In2PtPd [P4/mmm] / DFT-r2SCAN / plasma frequency 7.54 eV / root mean square (RMS) electron velocity on the Fermi surface 11.1 ×10⁵ m/s / bulk resistivity × electron mean free path 9.79 ×10⁻¹⁶ Ω m² / minimum plasma energy ħω_p 7.35 eV / maximum plasma frequency 7.63 eV / resistivity scaling figure of merit ρλ for the best axis 9.38 ×10⁻¹⁶ Ω m²
C14H14CuN8O12 [P-1] / DFT-HSE06 / maximum absolute local magnetic moment on Cu (atomic-sphere integration) 0.78 Bohr magnetons
Ta2Ra3O8 [R-3m] / DFT-HSE06 / theoretical direct gap E_g^dir 5.82 eV / bandgap calculated with spin–orbit coupling (SOC) 5.69 eV / theoretical lowest direct energy gap with spin–orbit effects 5.78 eV
Tb4Rh7Sb6 [Im-3m] / DFT-r2SCAN / 5d orbital population per Tb atom (occupied states) 2.2 / Tb 5d-band center vs. E_F (occupied states) -3.22 eV / 4d orbital population per Rh atom (occupied states) 8.4 / Rh 4d-band center vs. E_F (occupied states) -2.82 eV / 5s orbital population per Sb atom (occupied states) 1.5 / Sb 5s-band center vs. E_F (occupied states) -10.53 eV
AlAg6Sb [P4/mmm] / DFT-r2SCAN / average Ag Bader charge -0.16 e / average Al Bader charge 1.03 e / average Sb Bader charge -0.07 e
Sr2PtSn2 [C2/m] / DFT-r2SCAN / average atomic basin volume of strontium from Bader analysis 20.7 Å3 / average atomic basin volume of platinum from Bader analysis 31.7 Å3 / average atomic basin volume of tin from Bader analysis 35.2 Å3
YLi2NaSb2 [P-3m1] / DFT-r2SCAN / average Na Bader charge 0.79 e / average Li Bader charge 0.86 e / average Y Bader charge 1.77 e / average Sb Bader charge -2.14 e
GdHBrF [R-3m] / DFT-HSE06 / theoretical direct gap E_g^dir 5.43 eV
Sr2Ir2Si [C2/c] / DFT-r2SCAN / mean imaginary dielectric constant ε₂ due to interband transitions at wavelengths of 800 to 2500 nm 22
Ag4SbS4 [Cmcm] / DFT-r2SCAN / plasma frequency 2.54 eV / root mean square (RMS) electron velocity on the Fermi surface 5.87 ×10⁵ m/s / bulk resistivity × electron mean free path 44.7 ×10⁻¹⁶ Ω m² / minimum plasma energy ħω_p 0.34 eV / maximum plasma frequency 4.37 eV / resistivity scaling figure of merit ρλ for the best axis 15.1 ×10⁻¹⁶ Ω m²
Zn2AuMg3Y3 [P-62m] / DFT-r2SCAN / electric field gradient (EFG) V_zz at yttrium nuclei -2.93 ×10²¹ V/m² / asymmetry parameter of the electric field gradient at Y 0.98 / electric field gradient (EFG) V_zz at magnesium nuclei -0.16 ×10²¹ V/m² / asymmetry parameter of the electric field gradient at Mg 0.93 / Mg quadrupolar coupling magnitude 0.756 MHz / highest zero-field quadrupole resonance frequency of the Mg nuclei 0.202 MHz
LaSc3Ag2 [P4/mmm] / DFT-r2SCAN / width of the hyperbolic region 0.00 eV / mean imaginary dielectric constant ε₂ due to interband transitions at wavelengths of 800 to 2500 nm 36